Calculated properties

r2SCAN+U gives Mn2FeSbO6 (space group R3) a density of 5.58 g/cm³ and an energy above competing phases of -22 meV/atom. Experimentally, Mn2FeSbO6 (ilmenite type, R-3) has a density of 5.63 g/cm³.
rev-vdW-DF2 predicts that TlOH (space group P-3m1) has an exfoliation energy of 18.5 meV/Å².
r2SCAN+rVV10 predicts that CdAlSbTe (space group R3m) has a magnetic moment of 0.00 μB/atom.
r2SCAN+rVV10 gives Tl2SiSe3 (space group P-1) a volume of 28.5 Å³/atom.
DFT-HSE06 predicts that Li2SnTe2 (space group P-3m1) has a calculated band gap of 1.63 eV.
r2SCAN+rVV10 gives Nb3C14Te6 (space group P-6) a volume of 17.3 Å³/atom.
DD-r2SCANH with spin-orbit coupling gives Ca2AsCl (space group R-3m) a calculated band gap of 2.52 eV.
DFT-HSE06 gives KNH2 (space group P21/m) a calculated least direct gap of 3.68 eV.